Simulation summary

Q: What does DFT (PBE) give for In₂Ga₂SeTe₃ in Fmm2 (+1.2% biaxial strain in the (001) plane)?
A: The lowest optical phonon at the zone centre (negative if imaginary) is -51.89 cm⁻¹.

Task: estimate the DFT (PBE) result for Pb₂Ti₂N₃F₃ in Pmmm.
Answer: lowest optical phonon at the zone centre (negative if imaginary) -294.6 cm⁻¹

Q: What does MACE-MPA-0+D3(BJ) (machine-learned potential) give for K8SeS3 in Pm-3m?
A: The lowest optical phonon at the zone centre (negative if imaginary) is 68.87 cm⁻¹.

Q: What does PET-OMat-S (machine-learned potential) give for B₆P in R3̄m (at 1.5 GPa)?
A: The lowest optical phonon at the zone centre (negative if imaginary) is 332.3 cm⁻¹.

Task: estimate the PET-OMat-S (machine-learned potential) result for SnSi₂Ge₃ in I4̄m2.
Answer: lowest optical phonon at the zone centre (negative if imaginary) 62.15 cm⁻¹

Q: What does PBE+D4 give for trigonal Te in P3₁21 (+2% biaxial strain in the (0001) plane, other dimensions held)?
A: The lowest optical phonon at the zone centre (negative if imaginary) is 81.15 cm⁻¹.

Task: estimate the PET-MAD-S 1.6 (machine-learned potential) result for ordered Sr₀.₅Ca₀.₅F₂ in R3̄m.
Answer: lowest optical phonon at the zone centre (negative if imaginary) 109.2 cm⁻¹

Q: What does PET-OMAD-S (machine-learned potential) give for B₂Al₂N₃P in Pmm2?
A: The lowest optical phonon at the zone centre (negative if imaginary) is 97.69 cm⁻¹.

Task: estimate the PBE+D3(BJ) result for 1T-TaS₂ (at 8 GPa).
Answer: lowest optical phonon at the zone centre (negative if imaginary) 253.0 cm⁻¹

Q: What does PBE+D3(BJ) give for MoSeTe in P6̄m2 (+1% biaxial strain in the (0001) plane)?
A: The lowest optical phonon at the zone centre (negative if imaginary) is 30.75 cm⁻¹.

Q: What does SevenNet-l3i5 (machine-learned potential) give for RuCo₃NiSi₁₀ in Imm2 (remark: doubtful: it relaxed to a cell whose proportions differ from the given one's by over 8%)?
A: The lowest optical phonon at the zone centre (negative if imaginary) is 74.87 cm⁻¹.

Q: What does SevenNet-l3i5 (machine-learned potential) give for Sn2Si3Ge5 in I-4m2?
A: The lowest optical phonon at the zone centre (negative if imaginary) is 45.54 cm⁻¹.

Q: What does PET-OMat-S (machine-learned potential) give for Li₇VO₆ in R3?
A: The lowest optical phonon at the zone centre (negative if imaginary) is 174.2 cm⁻¹.

Q: What does PET-OMAD-S (machine-learned potential) give for In₃AlGa₂P₆ in P31m?
A: The lowest optical phonon at the zone centre (negative if imaginary) is 59.08 cm⁻¹.

Task: estimate the GFN1-xTB (tight binding) result for 3R-WS₂ in R3m (+1.2% shear strain between [1-100] and [0001]).
Answer: lowest optical phonon at the zone centre (negative if imaginary) 309.5 cm⁻¹

Task: estimate the MACE-MPA-0 (machine-learned potential) result for SrGeTi₂O₆ in P4mm (remark: doubtful: it relaxed to a cell whose proportions differ from the given one's by over 8%).
Answer: lowest optical phonon at the zone centre (negative if imaginary) 108.1 cm⁻¹

Q: What does PET-OMAD-S (machine-learned potential) give for ordered Ge₀.₂Si₀.₈C in R3m?
A: The lowest optical phonon at the zone centre (negative if imaginary) is 126.2 cm⁻¹.

Q: What does AM05 give for a sheet of NbS2 (on the lattice of NbSe2)?
A: The lowest optical phonon at the zone centre (negative if imaginary) is 189.3 cm⁻¹.

Task: estimate the PET-MAD-S 1.6 (machine-learned potential) result for Zn2SeTe in R3m (-3% biaxial strain in the (0001) plane).
Answer: lowest optical phonon at the zone centre (negative if imaginary) 53.45 cm⁻¹

Task: estimate the rigid-ion Morse (force field) result for ZrGeO₄ in Pmc2₁ (remark: doubtful: it relaxed to a cell whose proportions differ from the given one's by over 8%).
Answer: lowest optical phonon at the zone centre (negative if imaginary) 104.1 cm⁻¹

Task: estimate the MACE-MPA-0 (machine-learned potential) result for rock-salt InN (+2.4% biaxial strain in the (001) plane, other dimensions held).
Answer: lowest optical phonon at the zone centre (negative if imaginary) 86.49 cm⁻¹

Task: estimate the DFT-LDA result for Al₄PAsSb₂ in I4̄.
Answer: lowest optical phonon at the zone centre (negative if imaginary) 76.97 cm⁻¹

Q: What does rigid-ion Morse (force field) give for Li₂Sc₂SiGe₃O₁₂ in P1?
A: The lowest optical phonon at the zone centre (negative if imaginary) is 95.89 cm⁻¹.

Task: estimate the DFT (PBE) result for YAuO2 in P63/mmc (+3% biaxial strain in the (0001) plane).
Answer: lowest optical phonon at the zone centre (negative if imaginary) 23.91 cm⁻¹, mean electronic relative permittivity 5.248, long-wavelength refractive index (mean over directions) 2.291 and birefringence (extraordinary less ordinary index) -0.061

Q: What does SevenNet-l3i5 (machine-learned potential) give for Co₃PdSi₄ in R3?
A: The lowest optical phonon at the zone centre (negative if imaginary) is 113.7 cm⁻¹.

Task: estimate the DFT (PBE) result for rock-salt ZrN (+1% biaxial strain in the (001) plane).
Answer: lowest optical phonon at the zone centre (negative if imaginary) 449.3 cm⁻¹

Q: What does DFT (PBEsol) give for beta-NaS in P63/mmc (-0.5% biaxial strain in the (0001) plane)?
A: The lowest optical phonon at the zone centre (negative if imaginary) is 63.97 cm⁻¹.

Task: estimate the PET-OMat-S (machine-learned potential) result for InGa₃P₃Sb in Pmm2.
Answer: lowest optical phonon at the zone centre (negative if imaginary) 51.33 cm⁻¹

Task: estimate the PET-MAD-S 1.6 (machine-learned potential) result for ordered Si₀.₅Sn₀.₅ in P6₃mc (+2% uniaxial strain along [1-100], other dimensions held).
Answer: lowest optical phonon at the zone centre (negative if imaginary) 54.17 cm⁻¹

Task: estimate the DFT (PBEsol) result for ordered Si₀.₇₅Ge₀.₂₅O₂ in C2.
Answer: lowest optical phonon at the zone centre (negative if imaginary) 52.59 cm⁻¹, mean electronic relative permittivity 2.412 and long-wavelength refractive index (mean over directions) 1.553

Task: estimate the revPBE result for BaTiO3 in Amm2 (+2.4% biaxial strain in the (100) plane).
Answer: lowest optical phonon at the zone centre (negative if imaginary) 125.7 cm⁻¹

Q: What does PET-OMat-S (machine-learned potential) give for CaSnPbCl6 in P312?
A: The lowest optical phonon at the zone centre (negative if imaginary) is 19.61 cm⁻¹.